DFT results

- ZrS$_{2}$, ultrathin sheet, constrained to the TiS$_{2}$ lattice: DFT-LDA work function 5.98 eV
- FeNbS$_{4}$, ultrathin sheet: GGA-PBE (remark: not the ground state) work function 5.54 eV
- HfTaSSe3, sheet, +1.6% biaxial strain in its plane: GGA-PBEsol (remark: doubtful) work function 5.01 eV
- Ge$_{2}$PbC$_{3}$, ultrathin sheet, strained +4.8% along both in-plane axes: RPBE (remark: doubtful) work function 4.10 eV
- FeS, sheet: GGA-PBEsol work function 4.87 eV
- HfTe2, sheet: RPBE+SOC work function 4.53 eV
- NbO$_{2}$, ultrathin sheet, strained -0.5% along both in-plane axes: MS2 work function 7.07 eV
- Ge, sheet: r²SCAN (remark: doubtful) work function 4.88 eV
- TaS$_{2}$, ultrathin sheet: GGA-PBE work function 6.02 eV
- TaSSe, ultrathin sheet: MS2 (remark: doubtful) work function 5.64 eV
- NbTe$_{2}$, ultrathin sheet: GGA-PBE work function 5.02 eV
- TiZrPTe$_{2}$, ultrathin sheet: DFT-LDA work function 5.25 eV
- TiSTe, ultrathin sheet, uniaxially strained in-plane by -0.75%, normal to a shortest lattice vector: GGA-PBEsol work function 5.05 eV
- MoS$_{2}$, ultrathin sheet, constrained to the TaS$_{2}$ lattice: DFT-LDA work function 5.45 eV
- YCI, ultrathin sheet, strained +1.2% along both in-plane axes: DFT-LDA work function 4.66 eV
- TiSSe, ultrathin sheet: GGA-PBEsol (remark: doubtful) work function 5.44 eV